First-principles data

According to r²SCAN+rVV10, the band of the bend of OH bonded to Ru and Si (one mode per cell) at the reacting site after the step O-Ru(C5H5)* + HCOOH → O-Ru(O2CH)* + CpH (earlier: RuCp2 binds at O-H and loses Cp as CpH) on OH-terminated α-cristobalite SiO2(101) with 4.9 single Si-OH groups per nm² (1.6 nm² cell) (remark: not checked against measurements; the product may have lower forms) has an infrared intensity (per cell, field normal to the surface) of 45 km/mol.